DFT results

When CuRu6Ta5 (Immm) is calculated with r2SCAN, the worst-axis resistivity scaling figure of merit ρ_0 × λ is 26.7 ×10⁻¹⁶ Ω m².